Simulation summary

Within DFT-HSE06, orthorhombic strontium scandium selenide SrSc2Se4 in Pnma is found to have a calculated band gap of 1.66 eV.
Within r²SCAN+rVV10, LiIr3 in P-3m1 is found to have a mass density of 17.49 g/cm3, a decomposition energy (negative if stable) of 191 meV/atom, a cohesive energy (E_coh) of 6.07 eV atom⁻¹ and a density of states at the Fermi energy of 1.08 per eV per atom.
tetragonal Ga1 Ir1 La1 Si1 Sn1 (101) in P4/nmm was studied in DFT-r2SCAN, where its workfunction equals 3.28 eV.
Within DFT-r2SCAN, Cl|Si2Ge4|H with 3.6×10¹² electrons per cm² is found to have a gate bias (V_G) of -0.0215 V and a capacitive equivalent thickness of 1.72 nm.
the NbC/HfO2 (2.15 nm)/SiO2 (0.4 nm) stack with 1 Al and 2 Zr in the cap plane, 3 vacancies in the oxygen plane, 4 vacancies in the contact plane and 2 N in the second plane was studied in PBEsol rigid separation, where its interface separation work (W_sep) equals 8.22 J/m2.
Ac3Al3O9H in P1 (no spin) was studied in DFT-r2SCAN, where its mass density equals 8.48 g/cm3, its cohesive energy (E_coh) equals 6.20 eV atom⁻¹ and its density of states at the Fermi energy equals 0.097 per eV per atom.
Within r²SCAN+rVV10, trigonal calcium beryllium oxide CaBeO2 in P3_121 is found to have a mean atomic volume of 10.4 Å³ per atom.
PbTiO4 in P2/c was studied in DFT-r2SCAN, where its ΔE_f equals -2.14 eV atom⁻¹.
Within DFT-r2SCAN, trigonal As1 Cs1 Te2 Zr2 in P-3m1 is found to have a mean atomic volume of 29.3 Å³ per atom.
tetragonal intermetallic Tm2Pd2Pb in P4/mbm was studied in DFT-r2SCAN, where its mass density equals 11.70 g/cm3, its decomposition energy (negative if stable) equals -45 meV/atom and its density of states at the Fermi energy equals 0.51 per eV per atom.
Within DFT-r2SCAN, rhombohedral B2 Na1 O6 Sb1 in R-3 is found to have a mean atomic volume of 10.7 Å³ per atom.
rhombohedral sodium aluminum sulfide NaAlS2 in R-3m was studied in DFT-HSE06, where its calculated direct band gap equals 4.10 eV.
TiC on eleven AlN monolayers on GaN at a strain of +0%, with In located in channel plane 4 was studied in PBE (remark: planes in order from the GaN), where its two-dimensional carrier density n_2D equals 14.3 10¹²/cm², its average Φ_B equals 2.23 eV, its smallest out-of-plane buckling of a nitride atomic layer equals 0.58 Å, its depth of the confined electron gas equals 8.03 Å and its sub-band separation equals 0.980 eV.
Within DFT-PBE, cubic lutetium hafnium nitride Lu3HfN4 in Pm-3m is found to have a mass density of 12.22 g/cm3, a decomposition energy (negative if stable) of -21 meV/atom, a cohesive energy (E_coh) of 6.76 eV atom⁻¹ and a density of states at the Fermi energy of 0.13 per eV per atom.
Within r²SCAN, GaAs, doped with 10^15.5 cm⁻³ Be and 10^17.5 cm⁻³ N, grown at 600 °C with anion share 0.5 is found to have a base-10 logarithm of the hole concentration per cm³ of 15.50 and a supersaturation expressed as a chemical potential difference of 1.08 eV.
zinc-doped GaAs with a dopant concentration of 10^17.9 cm⁻³, annealed at 425 °C after growth at 800 °C, an anion share of 0.94 and a hydrogen partial pressure of 10^−1.5 bar was studied in r²SCAN, where its base-10 logarithm of the hole concentration per cm³ equals 17.83, its log10 of the compensating charge concentration in cm⁻³ equals 15.61, its common logarithm of the solubility per cubic centimeter equals 20.33 and its supersaturation expressed as a chemical potential difference equals -1.03 eV.